First-principles data

DD-PBE0 on HSE06 geometries run on zinc-blende gallium arsenide (F4̄3m), arsenic–boron complex (AsGa–BGa), charge +1, spin 1/2, about Cs symmetry, nucleus: As with 4 As at 2.49 to 2.65 Å, part of the defect, 2.65 Å from the atom with the most spin (remark: the isotropic part lacks core polarization) finished: ⁷⁵As isotropic hfcc = 2258 MHz, axial component T of the As-75 hyperfine tensor (A∥ = a_iso + 2T) = -12.8 MHz